First-principles data

When a neutral native tellurium interstitial in Hf4Se5Te3 in Pm (24-atom cell, from the pure elements) is calculated with PET-OMat-S+D3(BJ) (machine-learned potential), the formation energy is 2.96 eV.
When a neutral P vacancy in SrAl2P2 in P63/mmc (40-atom cell) is calculated with DFT-r2SCAN (remark: doubtful: the moment doesn't fit the electron count, so bands are partly filled on this k-mesh), the total spin magnetic moment of the cell is 0.779 μB and the largest local spin magnetic moment μ_spin is 0.034 μB.
When a substitutional antimony impurity at the germanium site (site 1 of 3) in Ir3La2MgGe4 in C222 (1 in 12) is calculated with DFT-HSE06, the average DOS within approximately ±0.4 eV of the Fermi level is 0.423 states/eV per atom.
We ran PET-MAD-S 1.6 (machine-learned potential) on CdScCsBr6(11-20) surface in P312 (3.5 Å film) and found that its surface energy γ is 0.15 J m-2.